Simulation summary

r²SCAN run on Al2 Fe3 [Fdd2] finished: formation energy = -0.15 eV per atom
r²SCAN run on Ag1 Hf4 Pd1 [P4/mmm] finished: formation energy = -0.31 eV per atom
r2SCAN+rVV10 run on trithorium tetranitride (Th3N4) [R-3m] finished: formation energy = -1.90 eV per atom; vs experiment: formation enthalpy = -1298 kJ/mol, or -1.9218 eV/atom (298 K)
r²SCAN run on Ba2 Ga2 O5 [Pbca] finished: formation energy = -2.54 eV per atom
r²SCAN run on As12 Ce1 Ru4 [Im-3] finished: formation energy = -0.55 eV per atom
r2SCAN+rVV10 run on LaOSe [Cmce] finished: formation energy = -2.87 eV per atom
r²SCAN run on Ge2 Pt3 [Cmcm] finished: formation energy = -0.43 eV per atom
r²SCAN run on In3 Te2 [R-3m] finished: formation energy = -0.34 eV per atom
r²SCAN run on hexagonal perovskite Ba5Nb4O15 finished: formation energy = -3.21 eV per atom
r²SCAN run on Mo1 Pd7 [P4/mmm] finished: formation energy = -0.08 eV per atom
r²SCAN run on Ni5 Sc1 [P6/mmm] finished: formation energy = -0.26 eV per atom
r²SCAN run on As1 Cu1 O4 Tl2 [P21] finished: formation energy = -1.06 eV per atom